Calculated properties

rock-salt MgO, (111) film at 0% biaxial strain, space group Fm-3m by HSE06 on r2SCAN+rVV10 geometries (remark: not checked against measurements) → calculated energy band gap 6.7 eV
HfO2(001) (monoclinic phase, bare surface), etch step HF(g) → F (on 2 Hf) + H (on 1 O) (HF splitting its H-F bond, starting over Hf and O), lateral cell area of 1.06 nm² by r2SCAN+rVV10 (remark: the surface is metastable, as it has a lower form) → ΔZPE of reaction (separated reactants → product) 0.10 eV
AlH2(CH3) adsorbate on Al3Ta(110), Al-terminated by detailed balance with unit sticking on r2SCAN+rVV10//rev-vdW-DF2 (remark: the same calculation in rev-vdW-DF2 missed its lab check on binding energies) → log10 of the desorption rate constant in s⁻¹ at 200 °C -7.6, log10 of the desorption rate constant in s⁻¹ at 300 °C -3.2, log10 of the desorption rate constant in s⁻¹ at 400 °C -0.2
gas-phase dissociation SiMe3(NEtMe)⁺ → SiMe3 + NEtMe⁺ (rearranged) by ωB97M-V//ωB97X-D3(BJ) (remark: not checked against measurements) → dissociation energy at 0 K 1.86 eV
H⁺ release from [Ga(NH3)(H2O)5]³⁺ to form [Ga(NH3)(OH)(H2O)4]²⁺ in aqueous solution by r2SCAN-D4/SMD//B3LYP-D4 with no outer waters and a literature proton hydration energy (remark: the same calculation in ωB97M-V/SMD missed its lab check; the method's mean absolute error on like measurements is 4.0 log units) → pK_a at 25 °C -3.2
Ru(Me-amd) adsorbed on Al-terminated RuAl(100), Me-amd: N,N'-dimethylacetamidinate by optB88-vdW//rev-vdW-DF2 (remark: the same calculation in rev-vdW-DF2 missed its lab check) → E_form using solid Ru and CH4, NH3 and H2 gases as references 4.17 eV
dissociative (e,2e) reaction of gas-phase SiH3(OAc) leading to neutral SiH2(OAc) and the H⁺ ion by r2SCAN-D4//ωB97X-D3(BJ) (remark: not checked against measurements) → thermochemical threshold at 0 K 17.38 eV
O2 adsorbed on Al/Ir-terminated IrAl(110) by detailed balance with unit sticking on optB88-vdW//rev-vdW-DF2 (remark: the same calculation in rev-vdW-DF2 missed its lab check on binding energies; some starts fell apart, so it may be short-lived) → log10 of the desorption rate constant in s⁻¹ at 200 °C 2.3, log10 of the desorption rate constant in s⁻¹ at 300 °C 4.8, log10 of the desorption rate constant in s⁻¹ at 400 °C 6.4
aqueous cleavage of the Hf-O bond of Hf(OH)3-OTi(OH)3 (a cluster model of doped or mixed HfO2) by H3PO4, 1 M etchant, 3 more waters treated explicitly, bond from the metal to the incoming group forms first by ωB97M-V/C-PCM//B3LYP-D4 (remark: this method missed its lab check; the change with temperature is unreliable; the metal has fewer neighbors than in many solids, so may react far more easily than its film; the metal may hold too few waters; ωB97M-V's barriers on metals are below measured ones; forms with a further bridge, which can be much lower, were left out) → log10 of the reaction rate per bond in 1/s from the Eyring equation at 80 °C with 1 M etchant -4.7, log10 of the reaction rate per bond in 1/s from the Eyring equation at 160 °C with 1 M etchant -1.6
a-In–Ga–Zn–O with cation ratio In:Ga:Zn = 1:3:6, O atom (bonded to 1 Ga and 2 Zn; 3.04 Å from the defect) at interstitial H (charge +1; as a hydroxyl; nearest metals Zn at 2.5 Å, Zn at 2.5 Å, In at 2.7 Å, Ga at 2.9 Å and Zn at 3.0 Å) by r²SCAN (remark: such values missed their lab check; a learned potential made the glass; the structure isn't a minimum in HSE06) → C_Q(¹⁷O) 4.14 MHz, electric field gradient asymmetry parameter 0.02
alpha-Al2O3, Ce atom occupying an Al lattice site (Ce_Al), [defect] = 1×10²⁰ cm⁻³, q = +1, ignoring scattering from mobile carriers by HSE06 (partly with r2SCAN force constants) + T-matrix and Boltzmann transport (remark: the same calculation in r2SCAN missed its lab check on dopants that give free carriers; the defect's scattering is probably a little low) → mean defect scattering rate of 2 THz phonons 4.7 ns⁻¹, mean defect scattering rate of 3 THz phonons 280 ns⁻¹, mean defect scattering rate of 4 THz phonons 390 ns⁻¹, mean defect scattering rate of 6 THz phonons 140 ns⁻¹, mean defect scattering rate of 8 THz phonons 160 ns⁻¹, mean defect scattering rate of 12 THz phonons 190 ns⁻¹
hydroxylated m-ZrO2(-111) with 4.5 bridging OH/nm², reaction O-H* + Ru(tmm)(CO)3 → O-Ru(CO)3(tmm·H)* (Ru(tmm)(CO)3 = tricarbonyl(trimethylenemethane)ruthenium) at a full inhibitor layer of (dimethylamino)trimethylsilane (bound by SiMe3(NMe2) + H* → SiC3H9* + C2H7N; 3.0 per nm²), in-plane cell area 1.33 nm², pressure of the gas 10 Pa by transition-state theory on optB88-vdW//r2SCAN+rVV10 (remark: not checked against measurements; from a constrained structure, not a true saddle; with estimated vibrations) → log10(k/s⁻¹) from the adsorbed state at 250 °C -27.3